Calculated properties

Calculations on Ag2BeSnTe4 [I-4] (temperature: 300) with r2SCAN+rVV10 yield a c-axis lattice thermal conductivity at 300 K from the Boltzmann transport equation with r2SCAN of 1.49 W m⁻¹ K⁻¹.
With r2SCAN+rVV10, we obtain for Ba3ZnO4 [Pnma] a bulk modulus B0 of 76 GPa.
Calculations on Ni8Ge2B3 [#59] with r2SCAN+rVV10 yield a bulk modulus B0 of 225 GPa.
Calculations on Zr3GeC [#63] with r²SCAN yield a volume of 17.5 A^3/atom.